Simulation summary

BiNiSrBaO6 (I-4m2) was studied in PBEsol+DMFT, where its long-time d-shell moment in the paramagnet (maximum over sites) equals 0.232 μB, its largest equal-time local magnetic moment of any d shell equals 1.260 μB and its quasiparticle mass enhancement 1/Z equals 1.429.

Within PBEsol+DMFT, TiWCo3Pt3 (P-4m2) is found to have a long-time d-shell moment in the paramagnet (maximum over sites) of 1.034 μB, a largest equal-time local magnetic moment of any d shell of 1.645 μB and a quasiparticle mass enhancement 1/Z of 1.995.

A neutral Va_{Hf} center (site 2 of 2) in Pt12FeHf3 (P4/mmm) (32-atom supercell) was studied in PBEsol+DMFT, where its long-time d-shell moment in the paramagnet (maximum over sites) equals 3.182 μB and its largest equal-time local magnetic moment of any d shell equals 3.286 μB.

YNi4Sb2 (P42/mnm) was studied in PBEsol+DMFT, where its long-time d-shell moment in the paramagnet (maximum over sites) equals 0.113 μB, its largest equal-time local magnetic moment of any d shell equals 0.982 μB and its quasiparticle mass enhancement 1/Z equals 1.519.

the MnW4 (100) surface (I4/m) (t_film = 6.9 Å) was studied in PBEsol+DMFT, where its long-time d-shell moment in the paramagnet (maximum over sites) equals 3.031 μB and its largest equal-time local magnetic moment of any d shell equals 3.347 μB.

Within PBEsol+DMFT, an As_{Al} center (11-fold site) in δ-Ni2Al3 (P-3m1) (1/18 substitution) is found to have a long-time d-shell moment in the paramagnet (maximum over sites) of 0.030 μB and a largest equal-time local magnetic moment of any d shell of 0.946 μB.

Within PBEsol+DMFT, RhSbS3 (P21/m) is found to have a long-time d-shell moment in the paramagnet (maximum over sites) of 0.039 μB and a largest equal-time local magnetic moment of any d shell of 1.178 μB.

Within PBEsol+DMFT, Al3Ni5 (Cmmm) is found to have a long-time d-shell moment in the paramagnet (maximum over sites) of 0.064 μB and a largest equal-time local magnetic moment of any d shell of 0.989 μB.

W3Nb4C3N4 (P3m1) was studied in PBEsol+DMFT, where its long-time d-shell moment in the paramagnet (maximum over sites) equals 0.069 μB and its largest equal-time local magnetic moment of any d shell equals 1.656 μB.

A neutral Co vacancy in Zr2CoZn (P4/mmm) (32-atom cell) was studied in PBEsol+DMFT, where its long-time d-shell moment in the paramagnet (maximum over sites) equals 0.683 μB and its largest equal-time local magnetic moment of any d shell equals 1.563 μB.

Within PBEsol+DMFT, Al5CrV3 (Imm2) is found to have a long-time d-shell moment in the paramagnet (maximum over sites) of 1.131 μB, a largest equal-time local magnetic moment of any d shell of 2.323 μB and a quasiparticle mass enhancement 1/Z of 1.691.

Within PBEsol+DMFT, a Si_{Ni} center (site 1 of 2) in Ni4SrO8 (R-3m) (1/8 substitution) is found to have a long-time d-shell moment in the paramagnet (maximum over sites) of 1.679 μB and a largest equal-time local magnetic moment of any d shell of 1.772 μB.

Within PBEsol+DMFT, CaV2Ga4 (I4/mmm) is found to have a long-time d-shell moment in the paramagnet (maximum over sites) of 0.735 μB and a largest equal-time local magnetic moment of any d shell of 2.046 μB.

Within PBEsol+DMFT, Hf2TiC2N (P3m1) is found to have a long-time d-shell moment in the paramagnet (maximum over sites) of 0.074 μB and a largest equal-time local magnetic moment of any d shell of 1.470 μB.

Within PBEsol+DMFT, a thin film exposing the (001) face of NiScMg (ca. 8 Å thick, in the ordered crystal's own setting, outermost Mg sites occupied by Cd) is found to have a long-time d-shell moment in the paramagnet (maximum over sites) of 0.035 μB, a largest equal-time local magnetic moment of any d shell of 0.996 μB and a quasiparticle mass enhancement 1/Z of 1.054.

A Nb_{Al} center in hexagonal close-packed Al (3.12% Nb doping) was studied in PBEsol+DMFT, where its long-time d-shell moment in the paramagnet (maximum over sites) equals 0.120 μB and its largest equal-time local magnetic moment of any d shell equals 1.755 μB.